When Sc2NiAl3 (space group P-3m1) is calculated with DFT-PBEsol, the formation energy per atom is -0.39 eV/atom. When P on the Ge site (PGe) (site 6 of 6) in ordered Si0.5Ge0.5 (space group P1) (sublattice concentration 1/24) is calculated with DFT-r2SCAN (remark: doubtful), the ΔE_sub is 0.38 eV. When a free-standing 2D crystal of nickelous bromide (NiBr2) is calculated with DFT-PBEsol, the CBM depth below vacuum is 5.13 eV. We ran HSE06@PBE on GeSiO4 (space group P21/c) and found that its calculated largest spacing between adjacent energy levels near the Fermi level is 4.831 eV and its calculated energy gap between occupied and unoccupied states is 4.831 eV. When the (100) face of InGa2As3 (space group Imm2) (thickness t = 8.1 Å) is calculated with revPBE+D3(BJ) (remark: doubtful: it includes the strain energy of another functional's geometry), the surface formation energy is 0.85 J/m². We ran DFT-PBEsol on a neutral In vacancy (VIn) in Ti4In2CN (space group P-3m1) (32 atoms/cell) and found that its average outward relaxation of the first-neighbor shell around the defect is -0.001 angstrom and its largest host-atom relaxation distance is 0.039 angstrom. When ordered PbSe0.25S0.75 (space group Pm-3m) is calculated with DFT-PBE, the atomic volume is 27.9 A^3/atom. We ran DFT-PBE on Ta on the Hf site (TaHf) in D023 hafnium trialuminide (sublattice concentration 1/10) (remark: doubtful: it includes the strain energy of another functional's geometry) and found that its ΔE_sub is 0.71 eV. When the (11-20) face of AuZn (space group P63/mmc) (thickness t = 8.1 Å) is calculated with PW91, the near-Fermi-level density of states (DOS, window half-width ≈ 0.2 eV) is 0.262 states/eV per atom. We ran HSE06@PBE on the (100) face of ditantalum pentoxide (Ta2O5) (space group Pmmn) (thickness t = 5.8 Å) and found that its CBM depth below vacuum is 3.07 eV. In the lab, Ta2O5 (phase not stated) shows an electron affinity of 3.3 eV. When neutral Se on the S site (SeS) in MoTaS2Se2 (space group P-6m2) (pure-element reservoirs, 24-atom supercell) is calculated with PET-OMat-S (machine-learned potential) (remark: doubtful: it includes the strain energy of another functional's geometry), the E_f is 0.50 eV. We ran PBE+D3(BJ) on WReS4 (space group Cm) and found that its unit-cell parameter a is 12.21 angstrom, its lattice parameter b is 3.133 angstrom, its cell parameter along the c axis is 5.461 angstrom, its density ρ is 8.016 g/cm^3, its ⟨dNN⟩ is 2.391 angstrom and its lattice angle β of the conventional cell is 98.80 degrees. We ran DFT-HSE06 on ZrTiS4 (space group P-3m1) and found that its calculated largest spacing between adjacent energy levels near the Fermi level is 0.758 eV and its calculated energy gap between occupied and unoccupied states is 0.758 eV. When Ta2Se (space group P4/nmm) is calculated with DFT-PBE, the formation energy per atom is -0.44 eV/atom. We ran DFT-r2SCAN on Y2AlGaO6 (space group R3) and found that its formation energy per atom is -3.28 eV/atom. When the (11-20) face of CdHgSTe (space group R3m) (thickness t = 8.7 Å) is calculated with DFT-PBE (remark: doubtful: it includes the strain energy of another functional's geometry), the surface formation energy is 0.09 J/m².